First-principles data

layer of atomic N on the Al-terminated RuAl(100) surface, N coverage of 9.8 atoms/nm² by RPBE on rescaled rev-vdW-DF2 geometries (remark: the same calculation in rev-vdW-DF2 missed its lab check on pure metals) → mean adsorption energy per N atom (N taken from gaseous NH3 minus 3/2 H2, negative if exothermic) 0.57 eV
layer of atomic N on the Ir(111) surface, N coverage of 5.2 atoms/nm² by r2SCAN+rVV10 on rescaled rev-vdW-DF2 geometries (remark: the same calculation in rev-vdW-DF2 missed its lab check on pure metals; metastable, as a structure with two adatoms bonded lies lower) → mean adsorption energy per N atom (N taken from gaseous NH3 minus 3/2 H2, negative if exothermic) 0.87 eV
layer of atomic N on the Mo(110) surface, N coverage of 5.3 atoms/nm² by RPBE on rescaled rev-vdW-DF2 geometries (remark: the same calculation in rev-vdW-DF2 missed its lab check on pure metals) → mean adsorption energy per N atom (N taken from gaseous NH3 minus 3/2 H2, negative if exothermic) -0.66 eV
layer of atomic N on the Ni/Si-terminated NiSi(111) surface, axes b < a < c, 10.4 N atoms/nm² by RPBE on rescaled rev-vdW-DF2 geometries (remark: the same calculation in rev-vdW-DF2 missed its lab check on pure metals) → mean adsorption energy per N atom (N taken from gaseous NH3 minus 3/2 H2, negative if exothermic) 0.58 eV